Computed values

[r²SCAN+rVV10] Na3N (R-3m): ρ_calc = 1.17 g cm⁻³, signed distance to the hull of all other phases (positive above) = 36 meV atom⁻¹, cohesive energy of the solid = 2.09 eV/atom, DOS at E_F = 0.30 per eV per atom
[DFT-r2SCAN] TiTc5 (P-62m): ρ_calc = 10.26 g cm⁻³, cohesive energy of the solid = 5.99 eV/atom, DOS at E_F = 0.997 per eV per atom
[optB86b-vdW] MoI2F6 (Fmmm): ρ_calc = 3.63 g cm⁻³, signed distance to the hull of all other phases (positive above) = 65 meV atom⁻¹, DOS at E_F = 0.50 per eV per atom
[r²SCAN+rVV10] Cu4KS3 (P4/mmm): ρ_calc = 4.79 g cm⁻³, signed distance to the hull of all other phases (positive above) = -1 meV atom⁻¹, cohesive energy of the solid = 3.85 eV/atom, DOS at E_F = 0.41 per eV per atom [measured: density 4.565 g/cm³ (tetragonal, X-ray density)]
[r²SCAN+rVV10] Li2SnGeS4 (Ama2): ρ_calc = 3.33 g cm⁻³, signed distance to the hull of all other phases (positive above) = 19 meV atom⁻¹, cohesive energy of the solid = 3.77 eV/atom
[DFT-r2SCAN] CaPd2Al2 (I4/mmm): ρ_calc = 5.31 g cm⁻³, cohesive energy of the solid = 4.24 eV/atom, DOS at E_F = 0.52 per eV per atom
[r²SCAN+D4] cinnabar-type HgSe (P3221): ρ_calc = 8.68 g cm⁻³, signed distance to the hull of all other phases (positive above) = -157 meV atom⁻¹ [measured: HgSe (F-43m): density 8.38 g/cm³]
[r²SCAN+rVV10] CuSb3 (R-3m): ρ_calc = 7.50 g cm⁻³, signed distance to the hull of all other phases (positive above) = 123 meV atom⁻¹, cohesive energy of the solid = 3.01 eV/atom, DOS at E_F = 0.46 per eV per atom
[DFT-r2SCAN] Ga4Sb2O9 (P-3c1): ρ_calc = 5.40 g cm⁻³, cohesive energy of the solid = 4.62 eV/atom
[r²SCAN+rVV10] NiCs2P (P-3m1): ρ_calc = 4.48 g cm⁻³, cohesive energy of the solid = 2.85 eV/atom, DOS at E_F = 0.40 per eV per atom
[DFT-r2SCAN] Ni11P4 (P1): ρ_calc = 7.68 g cm⁻³, signed distance to the hull of all other phases (positive above) = 34 meV atom⁻¹, cohesive energy of the solid = 4.74 eV/atom, DOS at E_F = 0.56 per eV per atom
[r²SCAN+rVV10] calcium hydride chloride (CaHCl) (P63/mmc): ρ_calc = 2.53 g cm⁻³, signed distance to the hull of all other phases (positive above) = 75 meV atom⁻¹, cohesive energy of the solid = 3.69 eV/atom [measured: CaHCl (PbClF type, P4/nmm): density 2.45 g/cm³ (298 K)]
[r²SCAN+rVV10] CdCs2I2Cl2 (I4/mmm): ρ_calc = 4.40 g cm⁻³, signed distance to the hull of all other phases (positive above) = -18 meV atom⁻¹, cohesive energy of the solid = 2.90 eV/atom
[r²SCAN+rVV10] Sn3GaAu4Sb (R3m): ρ_calc = 11.07 g cm⁻³, cohesive energy of the solid = 3.58 eV/atom, DOS at E_F = 0.379 per eV per atom
[DFT-r2SCAN] RbTl(SeO4)2 (P321): ρ_calc = 4.75 g cm⁻³, signed distance to the hull of all other phases (positive above) = 21 meV atom⁻¹, cohesive energy of the solid = 3.50 eV/atom
[DFT-r2SCAN] tungsten(V) oxytribromide (WOBr3) (C2/m): ρ_calc = 5.39 g cm⁻³, signed distance to the hull of all other phases (positive above) = -9 meV atom⁻¹, cohesive energy of the solid = 4.05 eV/atom [measured: WOBr3 (phase not stated): density 5.87 g/cm³]
[DFT-r2SCAN] GaInMg2 (Pmma), no spin: ρ_calc = 4.71 g cm⁻³, cohesive energy of the solid = 2.28 eV/atom, DOS at E_F = 0.34 per eV per atom
[DFT-PBEsol] Sr3Li3H7I2 (P4mm): ρ_calc = 3.32 g cm⁻³
[DFT-r2SCAN] AuAgI2 (P-4m2): ρ_calc = 6.70 g cm⁻³, signed distance to the hull of all other phases (positive above) = 99 meV atom⁻¹, cohesive energy of the solid = 2.30 eV/atom
[DFT-r2SCAN] TlSc2C (P-3m1): ρ_calc = 6.84 g cm⁻³, signed distance to the hull of all other phases (positive above) = 53 meV atom⁻¹, cohesive energy of the solid = 5.02 eV/atom, DOS at E_F = 0.45 per eV per atom
[DFT-r2SCAN] Sc3LuCs4O8 (P212121): ρ_calc = 4.78 g cm⁻³, signed distance to the hull of all other phases (positive above) = 5 meV atom⁻¹, cohesive energy of the solid = 5.52 eV/atom
[DFT-r2SCAN] AlIn2LiF6 (Fm-3m): ρ_calc = 4.69 g cm⁻³, signed distance to the hull of all other phases (positive above) = 90 meV atom⁻¹, cohesive energy of the solid = 4.38 eV/atom
[DFT-r2SCAN] NaAuTe (Pmma): ρ_calc = 6.35 g cm⁻³, signed distance to the hull of all other phases (positive above) = 15 meV atom⁻¹, cohesive energy of the solid = 2.87 eV/atom
[r²SCAN+rVV10] AgSrTeF (P4/nmm): ρ_calc = 6.38 g cm⁻³, signed distance to the hull of all other phases (positive above) = -25 meV atom⁻¹, cohesive energy of the solid = 4.30 eV/atom
[DFT-r2SCAN] CoLaSi3 (I4mm): ρ_calc = 5.60 g cm⁻³, signed distance to the hull of all other phases (positive above) = -5 meV atom⁻¹, cohesive energy of the solid = 5.15 eV/atom, DOS at E_F = 0.37 per eV per atom
[r²SCAN+rVV10] cubic tripotassium hexafluoroaluminate: ρ_calc = 2.80 g cm⁻³, signed distance to the hull of all other phases (positive above) = 21 meV atom⁻¹, cohesive energy of the solid = 4.64 eV/atom
[optB86b-vdW] NbS2Cl2 (C2/m): ρ_calc = 3.51 g cm⁻³ [measured: density 3.45 g/cm³ (monoclinic, X-ray density)]
[optB86b-vdW] SnNaN (P63mc): ρ_calc = 4.86 g cm⁻³, signed distance to the hull of all other phases (positive above) = 16 meV atom⁻¹
[DFT-r2SCAN] W2O3N2 (P2/c): ρ_calc = 7.88 g cm⁻³, signed distance to the hull of all other phases (positive above) = 134 meV atom⁻¹, cohesive energy of the solid = 6.26 eV/atom
[DFT-r2SCAN] WAlBiO6 (P3): ρ_calc = 7.60 g cm⁻³, signed distance to the hull of all other phases (positive above) = 31 meV atom⁻¹, cohesive energy of the solid = 5.76 eV/atom
[DFT-r2SCAN] IrCaNaH6 (F-43m): ρ_calc = 4.70 g cm⁻³, signed distance to the hull of all other phases (positive above) = -59 meV atom⁻¹, cohesive energy of the solid = 3.35 eV/atom
[DFT-r2SCAN] α-aluminium oxide (R-3c): ρ_calc = 3.99 g cm⁻³, signed distance to the hull of all other phases (positive above) = -314 meV atom⁻¹, cohesive energy of the solid = 6.45 eV/atom [measured: density 3970 kg/m³, or 3.97 g/cm³ (hexagonal), cohesive energy 6.342 eV per atom (hexagonal, 0 K)]